Calculated properties

With DFT-PBEsol, we obtain for In5AlP3As3 in P3m1 an average electron effective mass of 0.03 mₑ.